[r2SCAN with semicore states] non-crystalline In-Ga oxide of metal composition In:Ga = 1:5, 60 Ga atoms, quenched, defect-free, sample ID 7 (remark: such values missed their lab check; a learned potential made the glass): all-site mean magnitude of C_Q (eQV_zz/h) for ⁷¹Ga = 18.4 MHz, site-averaged magnitude of the ⁷¹Ga NMR quadrupolar coupling C_Q (26 sites with 4 O in the first coordination shell) = 19.7 MHz, site-averaged magnitude of the ⁷¹Ga NMR quadrupolar coupling C_Q (29 sites with 5 O in the first coordination shell) = 17.6 MHz, site-averaged magnitude of the ⁷¹Ga NMR quadrupolar coupling C_Q (5 sites with 6 O in the first coordination shell) = 15.5 MHz
[r2SCAN with semicore states] amorphous In-Ga-Zn oxide (In:Ga:Zn = 1:3:6), 21 Ga atoms, defect-free, quenched sample 5 (remark: such values missed their lab check; a learned potential made the glass): all-site mean magnitude of C_Q (eQV_zz/h) for ⁷¹Ga = 17.3 MHz, site-averaged magnitude of the ⁷¹Ga NMR quadrupolar coupling C_Q (15 sites with 4 O in the first coordination shell) = 16.2 MHz, site-averaged magnitude of the ⁷¹Ga NMR quadrupolar coupling C_Q (6 sites with 5 O in the first coordination shell) = 20.1 MHz
[LAK on r2SCAN geometries] non-crystalline Ga-Zn oxide of metal composition Ga:Zn = 1:2, 24 Ga atoms, quenched, defect-free, sample ID 5 (remark: such values missed their lab check; a learned potential made the glass): all-site mean magnitude of C_Q (eQV_zz/h) for ⁷¹Ga = 16.1 MHz, site-averaged magnitude of the ⁷¹Ga NMR quadrupolar coupling C_Q (18 sites with 4 O in the first coordination shell) = 15.5 MHz, site-averaged magnitude of the ⁷¹Ga NMR quadrupolar coupling C_Q (5 sites with 5 O in the first coordination shell) = 17.9 MHz
[r2SCAN with semicore states] amorphous 2:3:1 indium-gallium-zinc oxide, 36 Ga atoms, quenched, defect-free, sample ID 4 (remark: such values missed their lab check; a learned potential made the glass): all-site mean magnitude of C_Q (eQV_zz/h) for ⁷¹Ga = 14.8 MHz, site-averaged magnitude of the ⁷¹Ga NMR quadrupolar coupling C_Q (24 sites with 4 O in the first coordination shell) = 15.0 MHz, site-averaged magnitude of the ⁷¹Ga NMR quadrupolar coupling C_Q (10 sites with 5 O in the first coordination shell) = 14.9 MHz
[LAK on r2SCAN geometries] amorphous In-Ga-Zn oxide (In:Ga:Zn = 3:1:1), 14 Ga atoms, defect-free, quenched sample 7 (remark: such values missed their lab check; a learned potential made the glass): all-site mean magnitude of C_Q (eQV_zz/h) for ⁷¹Ga = 18.5 MHz, site-averaged magnitude of the ⁷¹Ga NMR quadrupolar coupling C_Q (6 sites with 4 O in the first coordination shell) = 19.3 MHz, site-averaged magnitude of the ⁷¹Ga NMR quadrupolar coupling C_Q (8 sites with 5 O in the first coordination shell) = 17.9 MHz